formula & symmetry & system & functional & remark & result \\
\hline
one additional F atom incorporated in an amorphous W2N matrix & - & avg. over cells, w/o tunneling & RPBE + harmonic transition-state theory on rescaled r²SCAN geometries and vibrations & not checked against measurements; a cell of the glass isn't fully settled; the settled glass's own saddles weren't calculated, which makes the barrier unsure; a most stable site has a host atom moved to another place, and a lower one may have been missed; leaves out a cell with no converged saddle; for H in metallic glasses such barriers are mostly above the measured ones; a learned potential made the glass; may be off by several orders of magnitude & log10 of the diffusivity in m²/s (25 °C) -54.9; log10 of the diffusivity in m²/s (100 °C) -45.2; log10 of the diffusivity in m²/s (400 °C) -28.2 \\
hafnium & P6_3/mmc & C hopping between interstitial positions, direction of lowest diffusivity, approximately isotropic & r²SCAN + harmonic transition-state theory & this method missed its lab check on diffusivities & log10 of the diffusivity in m²/s (100 °C) -44.9; log10 of the diffusivity in m²/s (400 °C) -27.5; log10 of the diffusivity in m²/s (800 °C) -19.4; activation energy of diffusion (Arrhenius slope at 400 °C) 2.89 eV; log10 of the diffusion prefactor D0 in m²/s (400 °C) -5.8 \\